Within DFT (r2SCAN), VSn2 [I4/mcm] is found to have a mean Bader basin volume (V) of 13.0 Å³ and a mean Bader basin volume (Sn) of 24.9 Å³.
Within DFT (r2SCAN), hexagonal GaZr4C2As [P-6m2, no. 187] is found to have a mean Bader basin volume (Zr) of 13.5 Å³, a mean Bader basin volume (Ga) of 25.9 Å³, a mean Bader basin volume (C) of 15.3 Å³ and a mean Bader basin volume (As) of 23.4 Å³.
FeCoNiIr [Pmmm] was studied in DFT (r2SCAN), where its mean Bader basin volume (Fe) equals 9.9 Å³, its mean Bader basin volume (Co) equals 10.4 Å³, its mean Bader basin volume (Ni) equals 10.8 Å³ and its mean Bader basin volume (Ir) equals 17.2 Å³.
Within r2SCAN+rVV10, triclinic AgAtCl5 [P-1, no. 2] is found to have a mean Bader basin volume (Ag) of 17.1 Å³, a mean Bader basin volume (At) of 29.0 Å³ and a mean Bader basin volume (Cl) of 30.7 Å³.
Within DFT (r2SCAN), TiNiPtGa [I-4m2] is found to have a mean Bader basin volume (Ti) of 9.3 Å³, a mean Bader basin volume (Ni) of 12.8 Å³, a mean Bader basin volume (Pt) of 20.7 Å³ and a mean Bader basin volume (Ga) of 12.7 Å³.
Within r2SCAN+U, monoclinic NiNaO2 is found to have a mean Bader basin volume (Na) of 7.4 Å³, a mean Bader basin volume (Ni) of 7.8 Å³ and a mean Bader basin volume (O) of 12.1 Å³.
Y2Pd4Au3 [C2/m] was studied in DFT (r2SCAN), where its mean Bader basin volume (Y) equals 13.9 Å³, its mean Bader basin volume (Pd) equals 18.9 Å³ and its mean Bader basin volume (Au) equals 21.1 Å³.
Within r2SCAN+rVV10, triclinic C6H12MnN8O4 [P-1, no. 2] is found to have a mean Bader basin volume (Mn) of 9.5 Å³, a mean Bader basin volume (C) of 9.0 Å³, a mean Bader basin volume (O) of 16.2 Å³, a mean Bader basin volume (N) of 13.0 Å³ and a mean Bader basin volume (H) of 4.5 Å³.
orthorhombic Ga9Sr5 [Cmcm, no. 63] was studied in DFT (r2SCAN), where its mean Bader basin volume (Sr) equals 20.3 Å³ and its mean Bader basin volume (Ga) equals 26.6 Å³.
monoclinic Ga3Rh2La2 [C2/m, no. 12] was studied in DFT (r2SCAN), where its mean Bader basin volume (La) equals 22.7 Å³, its mean Bader basin volume (Rh) equals 21.6 Å³ and its mean Bader basin volume (Ga) equals 18.3 Å³.
Within DFT (r2SCAN), Na2Re3S6 [C2/c] is found to have a mean Bader basin volume (Na) of 10.3 Å³, a mean Bader basin volume (Re) of 13.3 Å³ and a mean Bader basin volume (S) of 26.9 Å³.
Within r2SCAN+rVV10, Si3CCl7 [C2/c] is found to have a mean Bader basin volume (Si) of 5.8 Å³, a mean Bader basin volume (C) of 18.3 Å³ and a mean Bader basin volume (Cl) of 32.8 Å³.
trigonal Sn2Nb3ZrC2 [P3m1, no. 156] was studied in DFT (r2SCAN), where its mean Bader basin volume (Zr) equals 13.9 Å³, its mean Bader basin volume (Nb) equals 14.0 Å³, its mean Bader basin volume (Sn) equals 25.1 Å³ and its mean Bader basin volume (C) equals 12.3 Å³.
Within r2SCAN+rVV10, monoclinic DyPr2K3S6 [C2/m, no. 12] is found to have a mean Bader basin volume (K) of 21.0 Å³, a mean Bader basin volume (Pr) of 19.9 Å³, a mean Bader basin volume (Dy) of 16.0 Å³ and a mean Bader basin volume (S) of 34.4 Å³.
cubic NpScBa2O6 [Fm-3m, no. 225] was studied in r2SCAN+U, where its mean Bader basin volume (Ba) equals 23.1 Å³, its mean Bader basin volume (Sc) equals 8.3 Å³, its mean Bader basin volume (Np) equals 14.3 Å³ and its mean Bader basin volume (O) equals 14.0 Å³.
Within DFT (r2SCAN), monoclinic Mo3NbTa [C2/m, no. 12] is found to have a mean Bader basin volume (Ta) of 15.9 Å³, a mean Bader basin volume (Nb) of 15.0 Å³ and a mean Bader basin volume (Mo) of 17.1 Å³.